Calculated properties

According to HSE06, orthorhombic Pb2In2Si2O9 (Pna2_1) has a computed band gap of 4.54 eV.
At the r²SCAN level, hexagonal PrAuSn (P6_3mc) (remark: 4f levels left out) shows a computed band gap of 0.00 eV.